Simulation summary

Within r2SCAN meta-GGA, a Zn atom (bonded to 4 O; to 3 O without the defect; 2.62 Å from the defect) at an O vacancy (charge +2; the missing O was bonded to 1 Ga and 2 Zn; nearest metals Zn at 1.9 Å, Ga at 2.1 Å, Zn at 2.6 Å, Zn at 2.8 Å and Zn at 3.3 Å) in a-InGaZnO₄ (remark: such values missed their lab check; a learned potential made the glass) is found to have a nuclear quadrupole coupling constant C_Q of ⁶⁷Zn of -29.7 MHz and an asymmetry parameter of the nuclear quadrupole interaction of 0.47.